First-principles data

Task: estimate the vdW-DF2 result for MgNiN (P4/mmm) (remark: doubtful: the average over energy may be far from the value at the Fermi level itself, and can even change the other way).
Answer: density of states within about 0.2 eV of the Fermi energy 0.778 states/eV per atom